{"formula": "first transition state in the aqueous cleavage of the Si-Si bond of Si(BH3⁻)(SiH3)(OH)-SiH3 (a cluster model of silicon with boron) by HF", "case": "3 further explicit waters, etchant at 1 mol/L, direct path with no adduct; at this point: Si-F forms, Si-Si breaks and 2 H transfers", "xc": "ωB97M-V/SMD//B3LYP-D4", "Si-Si Wiberg bond order (bond to the leaving group)": 0.24, "intrinsic atomic orbital charge on the central Si [e]": 1.12, "intrinsic atomic orbital charge on the leaving Si [e]": -0.22, "Si-F Wiberg bond order (forming bond)": 0.50}
{"formula": "first intermediate in the aqueous cleavage of the Si-Si bond of Si(OH)3-SiH3 (a cluster model of silicon) by F⁻", "case": "2 further explicit waters, etchant at 1 mol/L, associative path; at this point: adduct", "xc": "ωB97M-V/SMD//B3LYP-D4", "Si-Si Wiberg bond order (bond to the leaving group)": 0.86, "intrinsic atomic orbital charge on the central Si [e]": 1.57, "intrinsic atomic orbital charge on the leaving Si [e]": 0.25, "Si-F Wiberg bond order (new bond)": 0.42}
{"formula": "first transition state in the aqueous cleavage of the Si-Si bond of Si(OH)2-Si on an edge of a ten-atom cage cut from silicon and capped with H, as on a (100) face (a cluster model of silicon) by F⁻", "case": "3 further explicit waters, etchant at 1 mol/L, associative path; at this point: Si-F forms", "xc": "ωB97M-V/SMD//B3LYP-D4", "Si-Si Wiberg bond order (bond to the leaving group)": 0.83, "intrinsic atomic orbital charge on the central Si [e]": 1.20, "intrinsic atomic orbital charge on the leaving Si [e]": -0.06, "Si-F Wiberg bond order (forming bond)": 0.21}
{"formula": "first transition state in the aqueous cleavage of the Si-Si bond of Si(SiH3)F2-SiH3 (a cluster model of silicon) by water (helped by HF)", "case": "3 further explicit waters, etchant at 1 mol/L, associative path; at this point: Si-O forms and H transfer", "xc": "ωB97M-V/SMD//B3LYP-D4", "Si-Si Wiberg bond order (bond to the leaving group)": 0.93, "intrinsic atomic orbital charge on the central Si [e]": 1.15, "intrinsic atomic orbital charge on the leaving Si [e]": 0.33, "Si-O Wiberg bond order (forming bond)": 0.30}
{"formula": "intermediate in the aqueous cleavage of the Si-Si bond of SiH(OH)2-SiH3 (a cluster model of silicon) by HF", "case": "3 further explicit waters, etchant at 1 mol/L, associative path; at this point: adduct", "xc": "ωB97M-V/SMD//B3LYP-D4", "Si-Si Wiberg bond order (bond to the leaving group)": 0.90, "intrinsic atomic orbital charge on the central Si [e]": 1.28, "intrinsic atomic orbital charge on the leaving Si [e]": 0.28, "Si-F Wiberg bond order (new bond)": 0.42}
{"formula": "the transition state in the aqueous oxidation of the Si-Si bond of SiH2(SiH3)-SiH3 (a cluster model of silicon) by Br2", "case": "3 further explicit waters, etchant at 1 mol/L, one-step oxidation; at this point: Si-Br forms, Si-O forms, Si-Si breaks and Br-Br breaks", "xc": "ωB97M-V/SMD//B3LYP-D4", "Si-Si Wiberg bond order (bond to the leaving group)": 0.81, "intrinsic atomic orbital charge on the central Si [e]": 0.18, "intrinsic atomic orbital charge on the leaving Si [e]": 0.59, "Si-Br Wiberg bond order (forming bond)": 0.12}
{"formula": "intermediate in the aqueous oxidation of the Si-Si bond of Si(SiH3)F2-SiH3 (a cluster model of silicon) by H2O2", "case": "3 further explicit waters, etchant at 1 mol/L, multistep oxidation; at this point: adduct", "xc": "ωB97M-V/SMD//B3LYP-D4", "Si-Si Wiberg bond order (bond to the leaving group)": 0.89, "intrinsic atomic orbital charge on the central Si [e]": 1.16, "intrinsic atomic orbital charge on the leaving Si [e]": 0.31, "Si-O Wiberg bond order (new bond)": 0.47}
{"formula": "intermediate in the aqueous oxidation of the Si-Si bond of Si(SiH3)F2-SiH3 (a cluster model of silicon) by H2O2 with NH3", "case": "3 further explicit waters, etchant at 1 mol/L, its parts already together, multistep oxidation; at this point: adduct", "xc": "ωB97M-V/SMD//B3LYP-D4", "Si-Si Wiberg bond order (bond to the leaving group)": 0.89, "intrinsic atomic orbital charge on the central Si [e]": 1.19, "intrinsic atomic orbital charge on the leaving Si [e]": 0.29, "Si-O Wiberg bond order (new bond)": 0.48}
{"formula": "intermediate in the aqueous oxidation of the Si-Si bond of SiH(SiH3)2-SiH3 (a cluster model of silicon) by H2O2 with HF", "case": "3 further explicit waters, etchant at 1 mol/L, its parts already together, multistep oxidation; at this point: with the bond whole", "xc": "ωB97M-V/SMD//B3LYP-D4", "Si-Si Wiberg bond order (bond to the leaving group)": 0.93, "intrinsic atomic orbital charge on the central Si [e]": -0.02, "intrinsic atomic orbital charge on the leaving Si [e]": 0.51}
{"formula": "intermediate in the aqueous oxidation of the Si-Si bond of Si(OH)3-SiH3 (a cluster model of silicon) by H2O2 with F⁻", "case": "3 further explicit waters, etchant at 1 mol/L, its parts already together, multistep oxidation; at this point: adduct", "xc": "ωB97M-V/SMD//B3LYP-D4", "Si-Si Wiberg bond order (bond to the leaving group)": 0.83, "intrinsic atomic orbital charge on the central Si [e]": 1.52, "intrinsic atomic orbital charge on the leaving Si [e]": 0.26}
{"formula": "second intermediate in the aqueous oxidation of the Si-Si bond of SiHF2-SiH3 (a cluster model of silicon) by HO2⁻", "case": "3 further explicit waters, etchant at 1 mol/L, multistep oxidation; at this point: with the bond whole", "xc": "ωB97M-V/SMD//B3LYP-D4", "Si-Si Wiberg bond order (bond to the leaving group)": 0.90, "intrinsic atomic orbital charge on the central Si [e]": 1.26, "intrinsic atomic orbital charge on the leaving Si [e]": 0.45}
{"formula": "the first transition state in the aqueous cleavage of the Si-Si bond of Si(OH)F-Si on an edge of a ten-atom cage cut from silicon and capped with H, as on a (100) face (a cluster model of silicon) by water", "case": "3 further explicit waters, in pure water, direct path with no adduct; at this point: Si-O forms, Si-Si breaks and 2 H transfers", "xc": "ωB97M-V/SMD//B3LYP-D4", "Si-Si Wiberg bond order (bond to the leaving group)": 0.28, "intrinsic atomic orbital charge on the central Si [e]": 1.48, "intrinsic atomic orbital charge on the leaving Si [e]": -0.36, "Si-O Wiberg bond order (forming bond)": 0.64}
{"formula": "aqueous species Si(AsH₂)(SiH₃)(OH)–SiH₃", "case": "before any attack on the bond shown by the dash", "xc": "ωB97M-V/SMD//B3LYP-D4", "Si-Si Wiberg bond order (bond to the leaving group)": 0.95, "intrinsic atomic orbital charge on the central Si [e]": 0.63, "intrinsic atomic orbital charge on the leaving Si [e]": 0.35, "HOMO energy [eV]": -8.806, "LUMO energy (may be a diffuse state) [eV]": 0.796}
{"formula": "second transition state in the aqueous oxidation of the Si-Si bond of Si(OH)-Si across the dimer of a nine-atom cage cut from Si(100) and capped with H (a cluster model of silicon) by H2O2", "case": "3 further explicit waters, etchant at 1 mol/L, multistep oxidation; at this point: Si-O forms, Si-Si breaks, O-O breaks and 2 H transfers", "xc": "ωB97M-V/SMD//B3LYP-D4", "Si-Si Wiberg bond order (bond to the leaving group)": 0.65, "intrinsic atomic orbital charge on the central Si [e]": 0.77, "intrinsic atomic orbital charge on the leaving Si [e]": -0.04}
{"formula": "the first transition state in the aqueous oxidation of the Si-Si bond of SiH(SiH3)(OH)-SiH3 (a cluster model of silicon) by peracetic acid", "case": "3 further explicit waters, etchant at 1 mol/L, multistep oxidation; at this point: Si-O forms and 2 H transfers", "xc": "ωB97M-V/SMD//B3LYP-D4", "Si-Si Wiberg bond order (bond to the leaving group)": 0.94, "intrinsic atomic orbital charge on the central Si [e]": 0.70, "intrinsic atomic orbital charge on the leaving Si [e]": 0.31, "Si-O Wiberg bond order (forming bond)": 0.33}
{"formula": "second transition state in the aqueous cleavage of the Si-Si bond of Si(SiH3)(CH3)(OH)-SiH3 (a cluster model of silicon with carbon) by OH⁻", "case": "3 further explicit waters, etchant at 1 mol/L, associative path; at this point: Si-Si breaks", "xc": "ωB97M-V/SMD//B3LYP-D4", "Si-Si Wiberg bond order (bond to the leaving group)": 0.53, "intrinsic atomic orbital charge on the central Si [e]": 1.23, "intrinsic atomic orbital charge on the leaving Si [e]": 0.02}